First-principles data

| Formula | Space group | System | Method | E_surf [J/m2] |
|---|---|---|---|---|
| La2RhGe3 | P6/mmm | (30-31) surface | r2SCAN meta-GGA | 1.14 |